First-principles data

BaPt(CN)4 in C2/m was studied in r²SCAN+rVV10, where its crystal density equals 3.09 g cm⁻³, its decomposition energy ΔE$_d$ (compound minus competing phases) equals 199 meV/atom and its crystal binding energy relative to isolated atoms equals 6.04 eV/atom. BeSiN2 in Pm was studied in hybrid DFT (HSE06), where its formation enthalpy equals -1.31 eV/atom.